Calculated properties

Compound; Space group; Case; observed; Theory; Remark; Result
Zr2VS4Te2; -; free-standing 2D crystal; -; DFT-HSE06; -; "average DOS within approximately ±0.4 eV of the Fermi level 0.179 states/eV per atom; spin polarization around the Fermi energy 35.73 %; maximum site-projected spin moment 1.739 μB"
Sr3LiAu2Sn3; R32; -; -; DFT-r2SCAN; -; average volume per atom 27.3 Å³ per atom
GeSi7C7Sn; #8; neutral point defect V_{Si} (site 4 of 7), 48-atom supercell; -; DFT-r2SCAN; -; average DOS within approximately ±0.4 eV of the Fermi level 0.104 states/eV per atom
CaTlSCl; R3m; sheet, 1 layer; -; DFT (LDA); doubtful; electron affinity 4.44 eV
MgCu2Se2; -; (11-20) film, about 8 Å thick (on the ordered crystal's own axes), with S for the outermost Se; -; DFT-r2SCAN; -; electron affinity 3.68 eV
K2SeSO8; #1; -; -; DFT-HSE06; doubtful: it relaxed to a cell whose proportions differ from the given one's by over 8%; CBM effective mass 1.68 mₑ
Ta3WO6; #146; -; -; mBEEF; -; average DOS within approximately ±0.4 eV of the Fermi level 0.529 states/eV per atom
RuIn3; #136; (100) facet, 17.5 Å slab; -; vdW-DF2; doubtful: it includes the strain energy of another functional's geometry; E_surf 0.97 J/m2
Pb7S3Se4; #12; -; -; SG4; -; "theoretical largest energy gap near the Fermi level 0.272 eV; theoretical energy gap between occupied and unoccupied states 0.272 eV"
ZrRuFeSn; F-43m; -; -; DFT-HSE06; -; "theoretical largest energy gap near the Fermi level 1.274 eV; theoretical energy gap between occupied and unoccupied states 1.274 eV"
BaLaNO; #160; (11-20) facet, 11.3 Å slab; -; r²SCAN+rVV10; -; electron affinity 1.13 eV
LaIrGe2Si; #107; (100) facet, 8.8 Å slab; -; DFT-HSE06; doubtful: it includes the strain energy of another functional's geometry; E_surf 1.21 J/m2
LaY3Lu2N6; #5; -; -; DFT-PBEsol; -; highest Γ-point phonon frequency of the simulation cell 559.6 cm-1
Ta5Ru; C2/m; -; -; MACE-MPA-0 (machine-learned potential); -; formation energy from the elements -0.20 eV per atom
HgGeF6; #148; neutral point defect V_{F}, 32-atom supercell; -; DFT-r2SCAN; -; "average outward relaxation of the first-neighbor shell around the defect 0.395 Å; largest atomic shift in the host crystal 0.681 Å"
ordered Ga0.75Al0.25P0.5Sb0.5; #160; -; -; DFT-r2SCAN; -; average DOS within approximately ±0.2 eV of the Fermi level 0.023 states/eV per atom
Hg2Zn3S5; Imm2; (010) surface, 9.9 Å film; -; GAM; -; electron affinity 4.07 eV
Na2Cu2CrTe4; #12; -; -; MACE-MPA-0 (machine-learned potential); -; lowest ω_opt(Γ) (< 0 if imaginary) 39.65 cm-1
PtTe; #166; point defect Ru_{Pt}, 1 out of 14; -; rMGGAC; -; average DOS within approximately ±0.4 eV of the Fermi level 0.471 states/eV per atom
PuNiC2; #38; (010) facet, 4.5 Å slab; -; HSE03; -; work function 3.65 eV
8H-CdI2; P3m1; Te substituting for I (site 2 of 8), 1 in 24; -; SCAN+rVV10; -; "M_tot per cell 1 μB; maximum site-projected spin moment 0.383 μB"
PtIn5; I4/mcm; neutral In vacancy (9-fold site), 24-atom cell, Pt-rich; -; DFT-r2SCAN; doubtful; defect formation energy 0.20 eV
K4CuAgSbBi; #8; -; -; DFT-r2SCAN; -; "density 4.008 g cm⁻³; nearest-neighbor distance averaged over all atoms 3.074 Å; length of lattice vector a 8.184 Å; cell parameter along the b axis 10.59 Å; lattice constant c 6.297 Å; β (conventional cell) 91.81 °"
Sr3SSe2; #164; (11-20) facet, 4.3 Å slab; -; DFT-HSE06; -; theoretical energy band gap 3.29 eV
BaRh2GeP; #107; (100) facet, 8.0 Å slab; -; DFT (LDA); -; average DOS within approximately ±0.2 eV of the Fermi level 0.504 states/eV per atom
Ca2MgSe3; Immm; -; -; PET-OMat-S+D3(BJ) (machine-learned potential); -; formation energy from the elements -1.80 eV per atom
AlNb2C; #8; -; AlNb2C (P63/mmc): density 6.44 g/cm³ (ceramic); DFT-r2SCAN; -; "length of lattice vector a 5.360 Å; cell parameter along the b axis 3.095 Å; lattice constant c 7.244 Å; density 6.412 g cm⁻³; nearest-neighbor distance averaged over all atoms 2.352 Å; average distance from Al to its 12 nearest neighbors 2.986 Å"
ordered Cd0.75Zn0.25S0.75Te0.25; #160; (11-20) facet, 12.4 Å slab; -; DFT-HSE06; doubtful: it includes the strain energy of another functional's geometry; E_surf 0.60 J/m2
ordered Hf0.5Ti0.5NbO4; #44; (010) facet, 10.1 Å slab; -; DFT-HSE06; doubtful: it includes the strain energy of another functional's geometry; E_surf 0.53 J/m2
PdAu14In; #38; neutral point defect Pd_{Au} (site 3 of 7), 32-atom supercell; -; DFT-r2SCAN; -; "average outward relaxation of the first-neighbor shell around the defect -0.020 Å; largest atomic shift in the host crystal 0.041 Å"
Zr2Sn; P4/nmm; Sb substituting for Sn, 1 in 8; -; HSE12; -; average DOS within approximately ±0.4 eV of the Fermi level 0.565 states/eV per atom
VSn3S4Te4; #156; point defect P_{S} (site 4 of 4), 1 out of 12; -; rVV10; -; "length of lattice vector a 3.826 Å; lattice constant c 25.31 Å; average bond length at the dopant site (3 nearest neighbors) 2.655 Å; per-atom volume change ΔV/V0 -1.043 %"